Simulation summary

B2GP-PLYP-D3(BJ)//ωB97X-D3(BJ) predicts that the gas-phase dissociative electron attachment e⁻ + Mo(vtms)(CO)5 → Mo(vtms)(CO)4⁻ + CO (vtms: vinyltrimethylsilane) (remark: not checked against measurements) has a thermochemical threshold energy at 0 K of -0.28 eV.
r2SCAN-D4//ωB97X-D3(BJ) gives the gas-phase dissociative ionization e⁻ + Pt(OH)(dmap) → Pt(OH)⁺ + dmap + 2 e⁻ (dmap: 1-dimethylamino-2-propoxo) (remark: not checked against measurements) a thermochemical threshold energy at 0 K of 13.27 eV.
CCSD(T)//ωB97X-D3(BJ) predicts that dissociative ionization of gaseous NbF2Cl3 into NbF2Cl2 + Cl⁺ + 2 e⁻ by electron impact (remark: not checked against measurements; some of this molecule's thresholds have a large triples correction) has a thermochemical threshold energy at 0 K of 16.15 eV.
CCSD(T)//ωB97X-D3(BJ) gives the gas-phase dissociative electron attachment e⁻ + InMe2(NC4H8) → InMe(NC4H8) + CH3⁻ (ligand: pyrrolidino) (remark: not checked against measurements) a thermochemical threshold energy at 0 K of 2.70 eV.
CCSD(T)//ωB97X-D3(BJ) predicts that the gas-phase DEA reaction CHF2CF2CHF2 + e⁻ → CHF2CF2CF2⁻ + H (parent molecule: 1,1,2,2,3,3-hexafluoropropane) (remark: not checked against measurements) has a thermochemical threshold energy at 0 K of 2.46 eV.
ωB97M-V//ωB97X-D3(BJ) predicts that the gas-phase ion-pair formation e⁻ + ScH(tBu)2 → Sc(tBu)2⁺ (rearranged) + H⁻ + e⁻ (remark: not checked against measurements) has a thermochemical threshold energy at 0 K of 7.35 eV.
B2GP-PLYP-D3(BJ)//ωB97X-D3(BJ) predicts that the gas-phase dissociative ionization e⁻ + InCp3 → InCp2⁺ (rearranged) + Cp + 2 e⁻ (remark: not checked against measurements) has a thermochemical threshold energy at 0 K of 8.42 eV.
B2GP-PLYP-D3(BJ)//ωB97X-D3(BJ) predicts that electron attachment to an isolated Mn(CF3)(CO)4 molecule with dissociation into neutral Mn(CO)4 and the CF3⁻ anion (remark: not checked against measurements; a ground state's spin is unsure; spin-contaminated) has a thermochemical threshold energy at 0 K of 1.26 eV.
CCSD(T)//ωB97X-D3(BJ) predicts that the gas-phase dissociative electron attachment e⁻ + nacnac → CH3NC(CH3)CHC(CH3)NCH2 + H⁻ (parent molecule: the neutral radical of the N,N'-dimethyl-2,4-pentanediiminato ligand) (remark: not checked against measurements) has a thermochemical threshold energy at 0 K of 1.26 eV.
PBE0-D3(BJ)//ωB97X-D3(BJ) gives the gas-phase channel e⁻ + YCl3·C4H8O → YCl3⁺ + C4H8O + 2 e⁻ (thf: tetrahydrofuran) (remark: not checked against measurements) a thermochemical threshold energy at 0 K of 11.95 eV.
ωB97M-V//ωB97X-D3(BJ) gives the gas-phase dissociative ionization e⁻ + Fe(acac)3 → Fe(acac)2⁺ + acac + 2 e⁻ (acac: acetylacetonato) (remark: not checked against measurements) a thermochemical threshold energy at 0 K of 8.93 eV.
B2GP-PLYP-D3(BJ)//ωB97X-D3(BJ) predicts that the gas-phase dissociative ionization e⁻ + In(NH2)(NHtBu)2 → In(NH2)(NHtBu)⁺ + NHtBu + 2 e⁻ (remark: not checked against measurements) has a thermochemical threshold energy at 0 K of 9.07 eV.
ωB97M-V//ωB97X-D3(BJ) gives the gas-phase dissociative ionization e⁻ + Hf(OMe)4(thf) → Hf(OMe)4⁺ + THF + 2 e⁻ (thf: tetrahydrofuran) (remark: not checked against measurements) a thermochemical threshold energy at 0 K of 9.72 eV.
ωB97M-V//ωB97X-D3(BJ) gives the gas-phase ion-pair formation e⁻ + Cu(acac)(thf) → Cu(acac)⁻ + THF⁺ + e⁻ (acac: acetylacetonato, thf: tetrahydrofuran) (remark: not checked against measurements) a thermochemical threshold energy at 0 K of 9.80 eV.
ωB97M-V//ωB97X-D3(BJ) predicts that the gas-phase dissociative ionization e⁻ + Ti(NH2)2(NMe2) → Ti(NH2)2 + NMe2⁺ (rearranged) + 2 e⁻ (remark: not checked against measurements) has a thermochemical threshold energy at 0 K of 9.29 eV.
ωB97M-V//ωB97X-D3(BJ) predicts that the gas-phase dissociative electron attachment e⁻ + TePhCl → TePh + Cl⁻ (remark: not checked against measurements) has a thermochemical threshold energy at 0 K of -1.03 eV.
CCSD(T)//ωB97X-D3(BJ) gives the gas-phase dissociative ionization e⁻ + SnF4(AsH3) → SnF4 + AsH3⁺ + 2 e⁻ (remark: not checked against measurements) a thermochemical threshold energy at 0 K of 10.07 eV.
r2SCAN-D4//ωB97X-D3(BJ) gives the gas-phase dissociative electron attachment e⁻ + SeMe(OSiMe3) → SeMe + OSiMe3⁻ (remark: not checked against measurements) a thermochemical threshold energy at 0 K of -0.15 eV.
r2SCAN-D4//ωB97X-D3(BJ) predicts that the gas-phase DEA channel NbF5(py) + e⁻ → F⁻ + NbF4(py) (py: pyridine) (remark: not checked against measurements) has a thermochemical threshold energy at 0 K of 2.28 eV.
B2GP-PLYP-D3(BJ)//ωB97X-D3(BJ) gives the gas-phase dissociative electron attachment e⁻ + MgCp(tBu) → Mg(tBu)⁻ + Cp (remark: not checked against measurements) a thermochemical threshold energy at 0 K of 2.66 eV.
PBE0-D3(BJ)//ωB97X-D3(BJ) gives the gas-phase dissociative electron attachment e⁻ + SbMe2(NEt2) → SbMe2 + NEt2⁻ (remark: not checked against measurements) a thermochemical threshold energy at 0 K of 1.49 eV.
B2GP-PLYP-D3(BJ)//ωB97X-D3(BJ) gives the gas-phase dissociative ionization e⁻ + SnMe3(NiPr2) → SnMe2(NiPr2) + CH3⁺ + 2 e⁻ (remark: not checked against measurements) a thermochemical threshold energy at 0 K of 12.53 eV.
PBE0-D3(BJ)//ωB97X-D3(BJ) predicts that the gas-phase dissociative electron attachment e⁻ + Hf(allyl)(NMe2)3 → Hf(NMe2)3⁻ + allyl (remark: not checked against measurements) has a thermochemical threshold energy at 0 K of 2.76 eV.
PBE0-D3(BJ)//ωB97X-D3(BJ) predicts that the gas-phase dissociative electron attachment e⁻ + RhCp(NCMe) → Rh(NCMe)⁻ + Cp (NCMe: acetonitrile) (remark: not checked against measurements; a ground state's spin is unsure) has a thermochemical threshold energy at 0 K of 2.77 eV.